Compound & Space group & System & Method & Remark & Result \\
\hline
Cu$_5$Se$_2$O & P2$_1$/m, #11 & - & PBEsol & - & unit-cell parameter a 3.838 Å; cell parameter along the b axis 11.51 Å; unit cell dimension c 6.095 Å \\
ordered Mg$_{0.125}$Cd$_{0.875}$O & P3m1, #156 & Au on the Cd site (site 2 of 3), 1/21 substitution & SOGGA & doubtful: the moment doesn't fit the electron count, so bands are partly filled on this k-mesh & cell spin magnetic moment 0.763 μB; highest spin magnetic moment among all atomic sites 0.222 μB \\
lanthanum aluminum silicide La$_2$AlSi & Amm2, #38 & - & PET-OMAD-S (machine-learned potential) & - & Voigt–Reuss–Hill shear modulus 21.45 GPa; Young's modulus (Voigt–Reuss–Hill average) 57.38 GPa; polycrystalline Poisson's ratio ν (Hill average) 0.337; v$_L$ (polycrystal) 4.096 km s⁻¹; polycrystalline shear wave velocity 2.029 km s⁻¹; elastic Debye temperature θ$_D$ 227.4 K \\
ordered In$_{0.75}$Ga$_{0.25}$N & I$\bar{4}$2m, #121 & neutral interstitial Ga, 32 atoms/cell & r2SCAN+D3(BJ) & - & calculated energy separation between the highest filled and lowest empty states 0.000 eV \\
TiNbW4N6 & Pmm2 & neutral tungsten vacancy defect (site 1 of 2), 48-atom simulation cell & vdW-DF-cx & - & average DOS within approximately ±0.4 eV of the Fermi level 0.310 states/eV per atom \\
MgGa$_{12}$ intermetallic & Im$\bar{3}$, #204 & neutral interstitial Ga, 26 atoms/cell & HISS & - & average DOS within approximately ±0.4 eV of the Fermi level 0.312 states/eV per atom \\
tin germanide Sn$_5$Ge$_7$ & P3, #143 & As on the Ge site (next to 1 Ge and 3 Sn), 1/21 substitution & SCAN & - & average DOS within approximately ±0.4 eV of the Fermi level 0.189 states/eV per atom \\
yttrium indium tin selenide YIn$_2$SnSe$_4$ & P2/m, #10 & neutral Sn on the In site (site 1 of 2), 32 atoms/cell & HSE06 & - & average DOS within approximately ±0.4 eV of the Fermi level 0.216 states/eV per atom \\
CoC$_4$N$_2$H$_8$O$_4$ & C2/m, #12 & neutral interstitial H, 38 atoms/cell & rVV10 & - & cell spin magnetic moment 5 μB; highest spin magnetic moment among all atomic sites 2.377 μB \\
ordered Cs$_{0.2}$Rb$_{0.8}$Br & Immm, #71 & - & r2SCAN & - & unit-cell parameter a 4.943 Å; cell parameter along the b axis 7.022 Å; unit cell dimension c 24.80 Å \\
Sr3Mn2O7 & I4/mmm & neutral O vacancy (site 3 of 3), 48-atom cell & BEEF-vdW & not the ground state & calculated energy separation between the highest filled and lowest empty states 0.000 eV \\
FeCo$_3$Ga$_2$ intermetallic & P4/mmm, #123 & - & PBEsol+SOC & - & magnetic moment 0.87 Bohr magnetons per atom \\